amorphous Ge$_{0.16}$Se$_{0.84}$ | r2SCAN+rVV10 (remark: a learned potential made the glass; its conductivities tend to be high) | Cahill-Pohl minimum thermal conductivity at 300 K 0.23 W/(m K) | Cahill-Pohl minimum thermal conductivity at high temperature 0.23 W/(m K) | longitudinal speed of sound 1.99 km/s | transverse speed of sound 1.06 km/s
amorphous N-Si (45 at.% Si, balance N, density 2.714 g/cm³) | r2SCAN+rVV10 (remark: a learned potential made the glass) | Cahill-Pohl minimum thermal conductivity at 300 K 1.5 W/(m K) | Cahill-Pohl minimum thermal conductivity at high temperature 2.2 W/(m K) | longitudinal speed of sound 9.70 km/s | transverse speed of sound 5.83 km/s
amorphous zirconium barium oxynitride (Ba/(Zr+Ba) = 0.15, N/(N+O) = 0.2) | r2SCAN+rVV10 (remark: a learned potential made the glass) | Cahill-Pohl minimum thermal conductivity at 300 K 0.96 W/(m K) | Cahill-Pohl minimum thermal conductivity at high temperature 1.1 W/(m K) | longitudinal speed of sound 5.49 km/s | transverse speed of sound 2.87 km/s
amorphous silicon yttrium aluminum oxynitride (Y/(Si+Y+Al) = 0.09, Al/(Si+Y+Al) = 0.06, N/(N+O) = 0.37) | r2SCAN+rVV10 (remark: a learned potential made the glass) | Cahill-Pohl minimum thermal conductivity at 300 K 1.3 W/(m K) | Cahill-Pohl minimum thermal conductivity at high temperature 1.6 W/(m K) | longitudinal speed of sound 7.47 km/s | transverse speed of sound 4.30 km/s
amorphous Ga$_{0.21}$Te$_{0.79}$ | r2SCAN+rVV10 (remark: a learned potential made the glass; its conductivities tend to be high) | Cahill-Pohl minimum thermal conductivity at 300 K 0.25 W/(m K) | Cahill-Pohl minimum thermal conductivity at high temperature 0.25 W/(m K) | longitudinal speed of sound 2.27 km/s | transverse speed of sound 1.25 km/s
amorphous silicon aluminum hafnium oxynitride (Al/(Si+Al+Hf) = 0.31, Hf/(Si+Al+Hf) = 0.29, N/(N+O) = 0.13) | r2SCAN+rVV10 (remark: a learned potential made the glass) | Cahill-Pohl minimum thermal conductivity at 300 K 1.1 W/(m K) | Cahill-Pohl minimum thermal conductivity at high temperature 1.2 W/(m K) | longitudinal speed of sound 5.58 km/s | transverse speed of sound 3.12 km/s
amorphous Si$_{0.74}$Mg$_{0.2}$P$_{0.06}$O$_{1.83}$ | r2SCAN+rVV10 (remark: a learned potential made the glass; the cells have voids) | Cahill-Pohl minimum thermal conductivity at 300 K 1.0 W/(m K) | Cahill-Pohl minimum thermal conductivity at high temperature 1.2 W/(m K) | longitudinal speed of sound 5.80 km/s | transverse speed of sound 3.47 km/s
amorphous Si87Al13 oxynitride with 87% N | r2SCAN+rVV10 (remark: a learned potential made the glass) | Cahill-Pohl minimum thermal conductivity at 300 K 1.6 W/(m K) | Cahill-Pohl minimum thermal conductivity at high temperature 2.4 W/(m K) | longitudinal speed of sound 9.74 km/s | transverse speed of sound 5.61 km/s